Sn replacing Ga near the interface of an amorphous HfO2 layer on amorphous InGaZnO4 (1.1 Å from interface 1 on the amorphous InGaZnO4 side) was studied in r2SCAN (remark: one site in one model; shallow levels aren't counted; a lower state of another sort isn't counted), where its stable charge q between the valence and conduction band edges of a-InGaZnO4 equals 1 e.
a regular Si atom (as a self-trapping site) near the interface of amorphous SiO2 on amorphous InGaZnO4 (interface 2, depth 0.1 Å into a-InGaZnO4, 4 oxygen neighbors) was studied in HISS (remark: one site in one model; shallow levels aren't counted), where its stable charge q between the valence and conduction band edges of a-InGaZnO4 equals 0.00 e.
Within TASK, Ge replacing Al near the interface of an amorphous Al2O3 layer on amorphous InGaZnO4 (interface 2, depth 0.5 Å into a-Al2O3, 4 oxygen neighbors) (remark: one site in one model; shallow levels aren't counted) is found to have a stable charge q between the valence and conduction band edges of a-InGaZnO4 of 1 e.